First-principles data

Compound  Symmetry  Case  Theory  Remark  Result
P2Se5  C2/m  -  r²SCAN+D3(BJ)  doubtful: it includes the strain energy of another functional's geometry  formation enthalpy 0.02 eV atom⁻¹
MnAgIn<sub>2</sub>Te<sub>4</sub>  I-42m  ε<sub>biax</sub> = +3% in the (001) plane, all other strains zero  DFT-LDA  -  magnetic moment per atom 0.54 μB/atom